Calculated properties

Task: estimate the DFT (LDA) result for rhombohedral ZrMnF6 (R-3, #148).
Answer: largest single-site spin moment (m_max) 4.464 μ_B

Task: estimate the B3LYP result for RbMgCrCl6 (P312) (spins alternating (10-10) planes).
Answer: largest single-site spin moment (m_max) 2.914 μ_B

Task: estimate the PBEsol+SOC result for tetragonal GaMnNi2 (I4/mmm, #139).
Answer: largest single-site spin moment (m_max) 3.201 μ_B and largest magnitude of the atomic orbital moment μL 0.030 μ_B
Measurements on GaMnNi2 (tetragonal martensite) find an ordered moment of 2.83 μB (for Mn, extrapolated to 0 K by fit, polarised neutron scattering).

Q: What does DFT-HSE06 give for trigonal Tb2O3 (P-3m1, #164) (under biaxial strain of +1% in the (0001) plane)?
A: The largest single-site spin moment (m_max) is 5.887 μ_B.

Q: What does DFT-PBE give for V2WFe3Co6 (R3m)?
A: The largest single-site spin moment (m_max) is 1.840 μ_B.

Q: What does DFT (LDA) give for trigonal CrSCl (P3m1, #156)?
A: The largest single-site spin moment (m_max) is 2.686 μ_B, the spin-orbit-induced magnetic anisotropy energy (positive for an easy axis) is 0.023 meV/atom, the uniaxial magnetocrystalline anisotropy constant Ku (positive for easy axis) is 0.209 MJ/m³ and the element-resolved orbital moment for the most magnetic element is -0.021 μ_B.

Q: What does DFT (LDA) give for monoclinic CrAgP2S6 (P2/c, #13) (remark: not the ground state)?
A: The largest single-site spin moment (m_max) is 2.971 μ_B.

Task: estimate the optB88-vdW result for monoclinic FeOI (P2/c, #13).
Answer: largest single-site spin moment (m_max) 3.538 μ_B

Q: What does r2SCAN+rVV10 give for H4CuO2F2 (C2/m)?
A: The largest single-site spin moment (m_max) is 0.764 μ_B and the median optical transition energy is 13.44 eV.
When it is measured, the ordered moment is 0.8 μB (for Cu, neutron diffraction).

Q: What does PBEsol+SOC give for trigonal CrRbS2O8 (P-3, #147) (under +3.6% shear between [0001] and [1-100])?
A: The largest single-site spin moment (m_max) is 2.769 μ_B and the largest magnitude of the atomic orbital moment μL is 0.040 μ_B.

Task: estimate the r2SCAN0 result for alpha-O ((100) in-plane biaxial strain of -4.5%, no out-of-plane cell relaxation).
Answer: largest single-site spin moment (m_max) 0.851 μ_B

Q: What does rMS-RPBEl give for rhombohedral TbNaS2 (R-3m, #166)?
A: The largest single-site spin moment (m_max) is 5.792 μ_B.